First-principles data

We ran optB88-vdW on the (110) surface of CdO (F-43m) (10.9 Å film) and found that its electron affinity is 5.50 eV.
When the (10-10) surface plane of InAlO3 (P63/mmc) (11.4-Å-thick slab) is calculated with GGA-PBE, the electron affinity is 4.37 eV.
We ran SCAN on the (010) surface plane of Al2Se3 (Cc) (13.4-Å-thick slab) and found that its electron affinity is 3.93 eV.
When the (101) surface of TlGaTe2 (I4/mcm) (5.3 Å film) is calculated with HSE06@PBE, the electron affinity is 3.94 eV.